r2SCAN+D3(BJ) run on Ga4Bi2SeS (space group I-4m2, no. 119) finished: density of states within about 0.2 eV of the Fermi level = 0.284 states/eV per atom
r²SCAN run on rock-salt GaTe (space group Fm-3m), +1.5% uniaxial strain along [001] finished: density of states within about 0.2 eV of the Fermi level = 0.403 states/eV per atom, mean Fermi velocity = 11.08 10⁵ m/s, energy relative to the unstrained cell = 0.770 meV/atom, uniaxial stress, positive in tension = 0.962 GPa